Calculated properties

Zn8B12O25 in P-43m was studied in r2SCAN+rVV10, where its formation energy from the elements equals -2.30 eV per atom.

Within rev-vdW-DF2, Bi₂S₂Te in Pnma is found to have a formation energy from the elements of -0.32 eV per atom.

Within r2SCAN+rVV10, Ga₆SeTe₅ in Cmc2₁ is found to have a density of 5.35 g/cm^3, an energy above the lowest-energy combination of other phases of 11 meV atom⁻¹ and an atomization energy per atom of 3.23 eV per atom.

Ir₂S₄Zn in Pnma was studied in r²SCAN, where its calculated band-gap energy equals 0.41 eV.

Within r²SCAN, KN₁₆Si₈TiW₃ in P6₃/mmc is found to have a magnetic moment per atom of 0.00 μB per atom.

Within r2SCAN+rVV10, La₃Sb₅Sc in P6₃/mcm is found to have a mean atomic volume of 28.6 Å3/atom.

The (20-1) surface of BaCu7HgIn7O16 in C2/m was studied in r²SCAN (remark: may be polar), where its surface formation energy equals 0.68 J/m2.

Within r²SCAN, IrNi₆Pd in Fm3̄m is found to have a formation energy from the elements of 0.02 eV per atom.

Within HSE, SSe₆ in C2 is found to have a calculated band-gap energy of 2.56 eV.

A (011)-oriented surface of Mo₂N₅V in Cmcm was studied in r2SCAN+rVV10, where its work function equals 5.21 eV.

Within SCAN, Ca2ZnMnO5 in Ima2 is found to have a density of 4.44 g/cm^3.

Within r²SCAN, Mg₅Nb₄O₁₅ in P1 is found to have a mean atomic volume of 11.0 Å3/atom.

Within r²SCAN, the (001) surface of ScW2Mo in P4/nmm is found to have a surface formation energy of 0.94 J/m2.

Within the study of a defect (r2SCAN+rVV10, against HSE06's band edges), substitutional phosphorus on the sulfur site (PS) in BeCdS₂ in P4₁2₁2 is found to have a defect formation energy at mid-gap under the most favorable growth conditions of 0.98 eV.

Ag2BeSiO4 in Pca21 was studied in r²SCAN, where its magnetic moment per atom equals 0.00 μB per atom.

Al₃N₅Ti₆ in R3̄m was studied in a learned potential, on a structure that the potential relaxed and DFT didn't, where its MLIP-relaxed volume (no DFT relaxation) equals 11.26 Å3/atom, its ΔEf with both energy and relaxation from an ML potential instead of DFT equals -1.338 eV per atom and its ML-potential decomposition energy (negative if stable, structure relaxed by the potential and not by DFT) equals 100 meV atom⁻¹.

AgI₃Li₂ in C2/m was studied in r2SCAN+rVV10, where its compression modulus equals 28 GPa.

Ni₄₈Rh₁₅Y in P6̄m2 was studied in r²SCAN, where its mean atomic volume equals 11.7 Å3/atom.

Hg₉S₁₁Sr₃Te in P1 was studied in HSE, where its calculated band-gap energy equals 2.06 eV.

Within r²SCAN, Mo7Se8 in P31 (remark: the magnetic order is undecided) is found to have a magnetic moment per atom of 0.13 μB per atom.

Within HSE06 with spin-orbit coupling, wurtzite aluminum antimonide is found to have a difference between the direct and fundamental band gaps (HSE06+SOC) of 0.00 eV and a decrease in the HSE06 bandgap on including SOC of 0.24 eV.

Pb2MgSe3 in Pnma was studied in the study of doping limits (r2SCAN+rVV10, against HSE06's band edges), where its n-type doping limit (E_CBM − EF) equals 0.69 eV and its p-type dopability limit above the valence band edge equals 0.25 eV.

Ag₃Cs₂Cu₃Ge₈S₂₄Si₆ in R3 was studied in r2SCAN+rVV10, where its compression modulus equals 41 GPa.

Within DD-RSH-CAM with spin-orbit coupling, BaMg₂Sb₂ in P3̄m1 is found to have a calculated band-gap energy of 1.24 eV.